First-principles data

Q: What does PBEsol give for rhombohedral AlAsGa3P3(11-20) surface (#160) (9.7 Å thin film)?
A: The calculated lowest direct bandgap is 1.245 eV.

Q: What does PBE give for a Br dopant on a Se site (Br(Se)) (site 1 of 3) in trigonal PdSeTe (#156) (substitution level 1/12)?
A: The DOS near E_F (about ±0.4 eV) is 0.479 states/eV per atom.